First-principles data

## BaBiF6 (R-3m)
r2SCAN shifted to the HSE06 gap results
refractive index at 589 nm (across c): 1.41
refractive index at 589 nm (along c): 1.08